DFT results

Nd₂O₁₂Te₃ (P3̄m1)
functional: HSE06
remark: 4f moments left out
magnetization M: 0.00 Bohr magnetons per atom

Ti6Al2Sn2N3 (R-3m)
functional: r2SCAN
magnetization M: 0.00 Bohr magnetons per atom

As₂InLi₅Te (I4̄m2)
functional: r2SCANh
magnetization M: 0.00 Bohr magnetons per atom

Fe₃Nb₂Si (P6₃/mmc)
functional: r2SCAN
magnetization M: 0.00 Bohr magnetons per atom

B₁₄Li₂Sr (P4/mbm)
functional: r2SCAN
magnetization M: 0.00 Bohr magnetons per atom

MgO₅WY (Pbam)
functional: r2SCAN
magnetization M: 0.00 Bohr magnetons per atom

Ga₂GeO₅ (Pnma)
functional: HSE06
magnetization M: 0.00 Bohr magnetons per atom

B₃GdO₉Sr₃ (R3̄)
functional: HSE06
remark: the magnetic order is undecided
magnetization M: 0.00 Bohr magnetons per atom

C₁₂Hf₁₉Te₅ (P2/m)
functional: r2SCAN
magnetization M: 0.00 Bohr magnetons per atom

spinel MgSc2Se4 (Fd-3m)
functional: r2SCAN
magnetization M: 0.00 Bohr magnetons per atom

HfPd₂Ti (I4/mmm)
functional: r2SCAN
magnetization M: 0.00 Bohr magnetons per atom

As₄Be₂SiSn (Pc)
functional: r2SCAN+rVV10
magnetization M: 0.00 Bohr magnetons per atom

Sb₂Se₄Si (P4₂/m)
functional: r2SCAN+rVV10
magnetization M: 0.00 Bohr magnetons per atom

Nb₂₁S₄₃Ti₂ (R3)
functional: r2SCAN+rVV10
remark: the magnetic order is undecided
magnetization M: 0.01 Bohr magnetons per atom

Li₂N₅Ti₄ (C2/m)
functional: r2SCAN
magnetization M: 0.00 Bohr magnetons per atom

N₃WY (C2/c)
functional: r2SCAN
magnetization M: 0.00 Bohr magnetons per atom